crystal  symmetry  system  functional  strain energy [meV/atom]  uniaxial stress σ (positive in tension) [GPa]
ZrSi2C3  Imm2  -3% uniaxial strain along [010]  r²SCAN  7.558  -6.675